{"formula": "platinum scandium chloride (PtSc7Cl12)", "sg": "R-3, #148", "xc": "r2SCAN", "convex hull distance ΔE_hull [meV atom⁻¹]": 0.0, "cohesive energy (E_coh) [eV per atom]": 4.61, "mass density [g/cm³]": 3.25, "E_form (SOC) [eV per atom]": -2.140}
{"formula": "intermetallic Ca3Ga3Al2", "sg": "Cmcm, #63", "xc": "r2SCAN", "free-carrier plasma energy without interband screening [eV]": 2.80, "minimum principal-axis bare plasma energy ħω_p,min [eV]": 1.95, "lowest plasmon energy [eV]": 12.85, "localized surface plasmon resonance quality factor −ε1/ε2 at 633 nm": 0.02, "solar absorptance of an opaque sample [%]": 43, "daylight transmission at 10 nm thickness [%]": 20}
{"formula": "KNaAl2O9As2", "sg": "Pnma, #62", "xc": "r2SCAN", "hole eff. mass (b direction) [mₑ]": 1.8, "hole eff. mass (c direction) [mₑ]": 5.7, "effective mass of holes in the a direction [mₑ]": 25}
{"formula": "cesium scandium protactinium telluride (Cs2Sc2PaTe6)", "sg": "C2/m, #12", "xc": "r2SCAN+rVV10", "electron effective mass in a direction tilted 2 degrees from the a axis [mₑ]": 0.94, "electron effective mass along the b axis [mₑ]": 1.3, "electron effective mass at 2° from c* [mₑ]": 2.1}
{"formula": "Y2NiPd", "sg": "Pmc21", "xc": "r2SCAN", "resistivity–mean free path product along the worst axis [×10⁻¹⁶ Ω m²]": 22.4}
{"formula": "lanthanum platinum copper antimonide (La2Pt3CuSb4)", "sg": "P-4m2, #115", "xc": "r2SCAN", "Im ε_inter at ħω = 0.5 eV": 75, "Im ε_inter at ħω = 0.75 eV": 49, "Im ε_inter at ħω = 1 eV": 23, "Im ε_inter at ħω = 1.25 eV": 18, "Im ε_inter at ħω = 1.5 eV": 15, "Im ε_inter at ħω = 2 eV": 19}
{"formula": "Sc2PtSi2", "sg": "P4/mbm", "xc": "r2SCAN", "ε′(633 nm)": 9.6, "absorptive part ε2 of the complex permittivity for 633 nm light": 18}
{"formula": "Hf2Ru5SiB2", "sg": "P4/mbm", "xc": "r2SCAN", "Im ε_inter at ħω = 0.5 eV": 36, "Im ε_inter at ħω = 0.75 eV": 26, "Im ε_inter at ħω = 1 eV": 19, "Im ε_inter at ħω = 1.25 eV": 11, "Im ε_inter at ħω = 1.5 eV": 12, "Im ε_inter at ħω = 2 eV": 18}
{"formula": "CrPt8Zn2", "sg": "C2/m", "xc": "r2SCAN", "first-neighbor distance r(Pt–Zn) [angstrom]": 2.65, "first-neighbor distance r(Cr–Pt) [angstrom]": 2.70}
{"formula": "SrDy2Al2O7", "sg": "I4/mmm", "xc": "r2SCAN", "mean Sr Bader volume [Å³]": 14.6, "mean Dy Bader volume [Å³]": 13.1, "mean Al Bader volume [Å³]": 3.1, "mean O Bader volume [Å³]": 12.2}
{"formula": "Y3S2", "sg": "R-3m", "xc": "r2SCAN", "modulus of rigidity (G) [GPa]": 45.5, "E [GPa]": 114, "Poisson's ratio σ": 0.25, "mass density [g/cm³]": 4.55, "bulk modulus (K) [GPa]": 76.6, "elastic anisotropy index Aᵁ": 0.75}
{"formula": "Nd2Fe2Si2C", "sg": "C2/m", "xc": "r2SCAN", "first-neighbor distance r(Fe–C) [angstrom]": 1.81, "first-neighbor distance r(Fe–Si) [angstrom]": 2.32, "first-neighbor distance r(Nd–C) [angstrom]": 2.67}
{"formula": "indium titanium fluoride (InTi2F8)", "sg": "Immm, #71", "xc": "r2SCAN+U", "local magnetic moment on Ti [μB]": 0.35}
{"formula": "AuZn2Ga", "sg": "P21/m", "xc": "r2SCAN", "resistivity–mean free path product along the worst axis [×10⁻¹⁶ Ω m²]": 13.6}
{"formula": "lithium yttrium neptunium selenide (Li3YNp2Se6)", "sg": "C2/m, #12", "xc": "r2SCAN", "saturation magnetic polarisation Js [T]": 0.32}
{"formula": "intermetallic HfTi5In7", "sg": "Imm2, #44", "xc": "r2SCAN", "local magnetic moment on Hf [μB]": -0.20}
{"formula": "lanthanum copper gallium germanide (La2Cu3GaGe4)", "sg": "P-4m2, #115", "xc": "r2SCAN", "partial DOS of Ge 4p states at EF per eV and Ge atom": 0.21}
{"formula": "titanium ruthenium gallium boride (Ti2Ru5GaB2)", "sg": "P4/mbm, #127", "xc": "r2SCAN", "magnitude of e²qQ/h at the Ga site [MHz]": 12.2, "Ga NQR frequency ν_NQR (highest line) [MHz]": 6.12, "B-site Vzz [×10²¹ V/m²]": 0.20, "electric field gradient asymmetry η at the boron nucleus": 0.11, "magnitude of e²qQ/h at the B site [MHz]": 0.196, "B NQR frequency ν_NQR (highest line) [MHz]": 0.098}
{"formula": "palladium gold arsenide (Pd5AuAs2)", "sg": "Immm, #71", "xc": "r2SCAN", "color coordinate L*": 80, "CIELAB a* (+ red, − green)": 3, "CIELAB yellow-blue coordinate b*": 9, "C* (CIELAB color)": 10}
{"formula": "strontium palladium oxide (Sr6Pd5O15)", "sg": "C2, #5", "xc": "r2SCAN shifted to the HSE06 gap", "refractive index n for 589 nm light polarised at 39° to the c axis": 2.35, "nb(589 nm)": 2.38, "refractive index for 589 nm light polarised at an angle of 30° to the a-axis": 2.65}
{"formula": "intermetallic Y2RhSn", "sg": "P4/mmm, #123", "xc": "r2SCAN", "ΔEf [eV per atom]": -0.8}
{"formula": "barium plutonium oxide (Ba4PuO5)", "sg": "I4, #79", "xc": "r2SCAN", "V/N [Å³ per atom]": 20}
{"formula": "intermetallic BaPb", "sg": "Cmcm, #63", "xc": "r2SCAN", "Pb–Pb nearest-neighbor distance [angstrom]": 3.14, "first-neighbor distance r(Ba–Pb) [angstrom]": 3.69}
{"formula": "calcium lanthanum silicide (CaLaSi3)", "sg": "Cmcm, #63", "xc": "r2SCAN", "spectral reflectance R(λ) at 450 nm [%]": 39, "spectral reflectance R(λ) at 550 nm [%]": 38, "spectral reflectance R(λ) at 633 nm [%]": 46, "spectral reflectance R(λ) at 650 nm [%]": 47}